Computed values

AcBrClF (R3m) by r2SCAN+rVV10 -> ⟨q$_{Bader}$⟩(Ac) 2.33 e, ⟨q$_{Bader}$⟩(Br) -0.72 e, ⟨q$_{Bader}$⟩(Cl) -0.76 e, ⟨q$_{Bader}$⟩(F) -0.85 e
Ca$_{11}$Pd$_4$Ag$_9$ (Cmmm) by r2SCAN -> ⟨q$_{Bader}$⟩(Ca) 1.34 e, ⟨q$_{Bader}$⟩(Pd) -1.28 e, ⟨q$_{Bader}$⟩(Ag) -1.07 e
NaBe$_2$GaCl$_6$ (C2/c) by r2SCAN -> ⟨q$_{Bader}$⟩(Na) 0.89 e, ⟨q$_{Bader}$⟩(Be) 1.73 e, ⟨q$_{Bader}$⟩(Ga) 0.78 e, ⟨q$_{Bader}$⟩(Cl) -0.85 e
ZrNbHgC (P-3m1) by r2SCAN -> ⟨q$_{Bader}$⟩(Zr) 1.66 e, ⟨q$_{Bader}$⟩(Nb) 1.39 e, ⟨q$_{Bader}$⟩(Hg) -0.98 e, ⟨q$_{Bader}$⟩(C) -2.08 e
BiGeTeO$_6$ (P-31c) by r2SCAN -> ⟨q$_{Bader}$⟩(Bi) 2.08 e, ⟨q$_{Bader}$⟩(Ge) 2.52 e, ⟨q$_{Bader}$⟩(Te) 2.79 e, ⟨q$_{Bader}$⟩(O) -1.23 e
LaZnGa$_3$ (I4mm) by r2SCAN -> ⟨q$_{Bader}$⟩(La) 1.47 e, ⟨q$_{Bader}$⟩(Zn) -0.34 e, ⟨q$_{Bader}$⟩(Ga) -0.38 e
TiMnRuSn (I-4m2) by r2SCAN -> ⟨q$_{Bader}$⟩(Ti) 1.27 e, ⟨q$_{Bader}$⟩(Mn) 0.26 e, ⟨q$_{Bader}$⟩(Ru) -1.35 e, ⟨q$_{Bader}$⟩(Sn) -0.19 e
C$_{12}$H$_8$N$_6$O$_2$S (C2/c) by r2SCAN+rVV10 -> ⟨q$_{Bader}$⟩(C) 0.12 e, ⟨q$_{Bader}$⟩(H) 0.10 e, ⟨q$_{Bader}$⟩(O) -1.35 e, ⟨q$_{Bader}$⟩(N) -0.55 e, ⟨q$_{Bader}$⟩(S) 3.71 e
La4RhGe (C2/c) by r2SCAN -> ⟨q$_{Bader}$⟩(La) 0.85 e, ⟨q$_{Bader}$⟩(Rh) -1.56 e, ⟨q$_{Bader}$⟩(Ge) -1.85 e
ZrPt3Al2 (P63/mmc) by r2SCAN -> ⟨q$_{Bader}$⟩(Zr) 1.89 e, ⟨q$_{Bader}$⟩(Pt) -2.03 e, ⟨q$_{Bader}$⟩(Al) 2.10 e
Fe2PtCu (I4/mmm) by r2SCAN -> ⟨q$_{Bader}$⟩(Fe) 0.54 e, ⟨q$_{Bader}$⟩(Pt) -1.09 e, ⟨q$_{Bader}$⟩(Cu) 0.01 e
Ba$_2$Pd$_2$Au$_{15}$ (R-3m) by r2SCAN -> ⟨q$_{Bader}$⟩(Ba) 1.41 e, ⟨q$_{Bader}$⟩(Pd) -0.03 e, ⟨q$_{Bader}$⟩(Au) -0.18 e
Y$_2$Ni$_{17}$ (R-3m) by r2SCAN -> ⟨q$_{Bader}$⟩(Y) 1.77 e, ⟨q$_{Bader}$⟩(Ni) -0.21 e
La$_2$Sc$_4$Sn$_3$O$_2$ (I4/mmm) by r2SCAN -> ⟨q$_{Bader}$⟩(La) 1.36 e, ⟨q$_{Bader}$⟩(Sc) 1.57 e, ⟨q$_{Bader}$⟩(Sn) -2.02 e, ⟨q$_{Bader}$⟩(O) -1.48 e
Ca2Pt4Sn3 (Cmce) by r2SCAN -> ⟨q$_{Bader}$⟩(Ca) 1.42 e, ⟨q$_{Bader}$⟩(Pt) -1.14 e, ⟨q$_{Bader}$⟩(Sn) 0.58 e
V4AlC2P (P-6m2) by r2SCAN -> ⟨q$_{Bader}$⟩(V) 1.20 e, ⟨q$_{Bader}$⟩(Al) -0.26 e, ⟨q$_{Bader}$⟩(C) -1.75 e, ⟨q$_{Bader}$⟩(P) -1.06 e
Pt2PdGa (Fmmm) by r2SCAN -> ⟨q$_{Bader}$⟩(Pt) -0.42 e, ⟨q$_{Bader}$⟩(Pd) -0.08 e, ⟨q$_{Bader}$⟩(Ga) 0.92 e
BaYMg17 (R3m) by r2SCAN -> ⟨q$_{Bader}$⟩(Ba) 1.02 e, ⟨q$_{Bader}$⟩(Y) 1.32 e
CaPa$_2$Se$_6$ (C2/m) by r2SCAN+rVV10 -> ⟨q$_{Bader}$⟩(Ca) 1.51 e, ⟨q$_{Bader}$⟩(Pa) 2.18 e, ⟨q$_{Bader}$⟩(Se) -0.98 e
barium tin tetrafluoride (#166) by r2SCAN -> ⟨q$_{Bader}$⟩(Ba) 1.72 e, ⟨q$_{Bader}$⟩(Sn) 1.66 e, ⟨q$_{Bader}$⟩(F) -0.84 e
spinel Yb$_2$MgSe$_4$ by r2SCAN+rVV10 -> ⟨q$_{Bader}$⟩(Yb) 1.78 e, ⟨q$_{Bader}$⟩(Mg) 1.66 e, ⟨q$_{Bader}$⟩(Se) -1.30 e
Zr$_4$Ag$_3$ (I4/mmm) by r2SCAN -> ⟨q$_{Bader}$⟩(Ag) -0.91 e
LaCo$_2$AsN (Cmcm) by r2SCAN -> ⟨q$_{Bader}$⟩(La) 1.71 e, ⟨q$_{Bader}$⟩(Co) 0.30 e, ⟨q$_{Bader}$⟩(As) -0.80 e, ⟨q$_{Bader}$⟩(N) -1.51 e
Ba2Au15Sn2 (R-3m) by r2SCAN -> ⟨q$_{Bader}$⟩(Ba) 1.40 e, ⟨q$_{Bader}$⟩(Au) -0.24 e, ⟨q$_{Bader}$⟩(Sn) 0.44 e
Y$_9$C$_4$OI$_8$ (Pmmn) by r2SCAN+rVV10 -> ⟨q$_{Bader}$⟩(Y) 1.84 e, ⟨q$_{Bader}$⟩(C) -2.34 e, ⟨q$_{Bader}$⟩(O) -1.45 e, ⟨q$_{Bader}$⟩(I) -0.72 e
Nb$_2$PtAl$_3$ (P6$_3$/mmc) by r2SCAN -> ⟨q$_{Bader}$⟩(Nb) 0.57 e, ⟨q$_{Bader}$⟩(Pt) -3.74 e, ⟨q$_{Bader}$⟩(Al) 0.87 e
TlAt$_5$ (Cm) by r2SCAN+rVV10 -> ⟨q$_{Bader}$⟩(Tl) 0.52 e, ⟨q$_{Bader}$⟩(At) -0.10 e
Na$_2$MnSiO$_4$(CO$_3$) (P2$_1$/m) by r2SCAN+U -> ⟨q$_{Bader}$⟩(Na) 0.90 e, ⟨q$_{Bader}$⟩(Mn) 2.05 e, ⟨q$_{Bader}$⟩(Si) 3.31 e, ⟨q$_{Bader}$⟩(C) 2.39 e, ⟨q$_{Bader}$⟩(O) -1.36 e
Ba$_2$ScSb$_2$ (Ibam) by r2SCAN+rVV10 -> ⟨q$_{Bader}$⟩(Ba) 1.26 e, ⟨q$_{Bader}$⟩(Sc) 1.35 e, ⟨q$_{Bader}$⟩(Sb) -1.93 e
Co$_2$RhPt$_3$ (Cmmm) by r2SCAN -> ⟨q$_{Bader}$⟩(Co) 0.62 e, ⟨q$_{Bader}$⟩(Rh) 0.12 e, ⟨q$_{Bader}$⟩(Pt) -0.45 e
RhSbTe (P2$_1$3) by r2SCAN -> ⟨q$_{Bader}$⟩(Rh) -0.38 e, ⟨q$_{Bader}$⟩(Sb) 0.44 e, ⟨q$_{Bader}$⟩(Te) -0.07 e
ZrTeS2 (P21/m) by r2SCAN+rVV10 -> ⟨q$_{Bader}$⟩(Zr) 2.04 e, ⟨q$_{Bader}$⟩(Te) -0.03 e, ⟨q$_{Bader}$⟩(S) -1.01 e